Simulation summary

Task: estimate the DFT-PBEsol result for Hf2Si4C3Ge3 (space group P3m1).
Answer: density of electronic states g(E) within roughly 0.4 eV on either side of the Fermi level 0.138 states/eV per atom

Task: estimate the DFT-PBEsol result for Si4GeC2Sn (space group Pm) (ordered Pm structure with 71% unlike-atom pairs).
Answer: density of electronic states g(E) within roughly 0.4 eV on either side of the Fermi level 0.215 states/eV per atom